First-principles data

At the DFT (r2SCAN) level, an In atom (with a share of the trapped electrons; neighbours O at 2.09, 2.27, 2.28 and 2.39 Å; nearest metal Zn at 2.77 Å; 1.59 Å from the defect) at an O vacancy (charge 0; the missing O was bonded to 1 In, 1 Ga and 2 Zn; nearest metals In at 1.6 Å, Zn at 1.8 Å, Ga at 2.3 Å, Zn at 2.8 Å and Ga at 3.4 Å) in melt-quenched amorphous InGaZnO4 (quench rate 270 K/ps) (remark: a learned potential made the glass) shows a sphere-projected s population difference for the same atom (defective minus defect-free) of 0.17.